Computed values

With rev-vdW-DF2, we obtain for AsNb₃P₅Ta₃ (P1) a calculated gap between filled and empty levels of 0.000 eV.

Calculations on La2Zn7Ga (P-4m2) with OFR2 yield a density of states within about 0.4 eV of the Fermi level of 0.566 states/eV per atom.

With BEEF-vdW, we obtain for a Ra substitutional on Rb in α-rubidium azide (1 in 8) (remark: doubtful) a net spin moment of the cell of 0.005 μB and a largest spin moment on one atom of 0.000 μB.

With r2SCAN+rVV10, we obtain for a B substitutional on Si (site 2 of 3) in Ge₈Si₅Sn₃ (I-4) (1 in 10) a substitution energy of 1.03 eV.